First-principles data

Within r²SCAN, HfCdO3 (space group R-3) is found to have a density of 8.57 g/cm³, a decomposition energy ΔE_d (compound minus competing phases) of 25 meV per atom and an atomisation energy per atom of 5.95 eV per atom. Within r²SCAN, Be2PtTa2 (space group P4/mbm) is found to have a V/N of 13 Å3/atom. Os2ZrSc (space group Fm-3m) was studied in r²SCAN, where its minimum plasma frequency over polarization directions equals 6.22 eV, its median-to-maximum ratio of the plasma frequencies along the three principal axes equals 1, its flat-surface absorptance averaged over the solar spectrum equals 44 %, its daylight transmittance at a film thickness of 10 nm equals 16 %, its −ε′/ε″ (633 nm) equals 0.00 and its reflectance (633 nm) equals 47 %. Ti3GeN (space group Cmcm) was studied in r²SCAN, where its magnetization M equals 0.0 μ_B/atom. NiAs-type BiPt (space group P63/mmc) was studied in r²SCAN, where its magnetization M equals 0.0 μ_B/atom. Within HSE, Bi4CdSe7 (space group C2/m) is found to have a calculated band gap of 1.3 eV. Within r2SCAN+U, SnFeNaO4 (space group Pnma) is found to have a V/N of 11 Å3/atom. Within r²SCAN, the (021) surface of Zr4CoN2 (space group Cmcm) is found to have a surface energy γ of 2.2 J m-2. Within r2SCAN+rVV10, Li5Sr2Al5 (space group P-6m2) is found to have a B_0 of 34 GPa. Cr2YAsO8 (space group Cm) was studied in r2SCAN+U, where its magnetization M equals 0.0 μ_B/atom. Within r²SCAN, Pt4Lu3 (space group R-3) is found to have a density of 16.04 g/cm³, a decomposition energy ΔE_d (compound minus competing phases) of -5 meV per atom, an atomisation energy per atom of 6.43 eV per atom and a total DOS at the Fermi energy of 0.33 per eV per atom. Hf3SnO8 (space group P2) was studied in r²SCAN, where its clamped-ion dielectric permittivity ε(∞) equals 4.32, its frequency of the lowest-lying optic mode at the zone centre equals 109 1/cm, its highest zone-centre vibrational frequency including the LO shift equals 774 1/cm and its mean infrared-active phonon frequency equals 244 1/cm. SrCu2Ga (space group R-3m) was studied in r²SCAN, where its enthalpy of formation equals -0.3 eV per atom. Within r2SCAN+rVV10, NaAlPH (space group P63mc) is found to have a magnetization M of 0.0 μ_B/atom. Within r2SCAN+rVV10, SrRh4Sb2 (space group I4/mcm) is found to have a density of 9.21 g/cm³, a decomposition energy ΔE_d (compound minus competing phases) of 130 meV per atom, an atomisation energy per atom of 4.85 eV per atom and a total DOS at the Fermi energy of 0.88 per eV per atom. Within r2SCAN+rVV10, Sb2Te2S (space group Pnma) is found to have a magnetization M of 0.0 μ_B/atom. Within r²SCAN, the (10-10) surface of GaZr5Sb3 (space group P63/mcm) is found to have a surface energy γ of 1.2 J m-2. ordered Ga0.5Al0.5P (space group P-4m2) was studied in r²SCAN, where its B_0 equals 89 GPa. Mg3In2S6 (space group C2/m) (temperature: 300, grain: 20) was studied in r²SCAN, where its largest principal value of the r2SCAN BTE lattice thermal conductivity tensor at 300 K equals 2.17 W/m-K, its isotope-pure κ_ph at T = 300 K, averaged over directions (BTE, r2SCAN) equals 1.80 W/m-K, its proportion of heat-carrying phonon scattering due to four-phonon interactions in an r2SCAN BTE calculation at 300 K equals 7.4 %, its mean free path above which phonons carry half of the heat at 300 K (Boltzmann transport, r²SCAN) equals 20.8 nm, its a-axis lattice thermal conductivity at 300 K (r2SCAN, phonon BTE) equals 1.71 W/m-K and its lattice contribution to the thermal conductivity along b at 300 K (Boltzmann transport, r2SCAN meta-GGA) equals 1.49 W/m-K. Nb2Ti3Co3Li4O16 (space group Cm) was studied in r2SCAN+U, where its V/N equals 11 Å3/atom. Within r²SCAN, BaMg2Sn2 (space group P4/nmm) is found to have a B_0 of 41 GPa. Within r2SCANh, Hg2CdTe2Se (space group Imm2) is found to have a calculated band gap of 0.4 eV. Within r²SCAN, the (111) surface of bridgmanite (MgSiO3) (space group Pnma) is found to have a surface energy γ of 1.1 J m-2. Within HSE, HgAg2SiSeS3 (space group Pmn21) is found to have a calculated min. direct gap of 1.42 eV, a density of 5.49 g/cm³ and a decomposition energy ΔE_d (compound minus competing phases) of 18 meV per atom.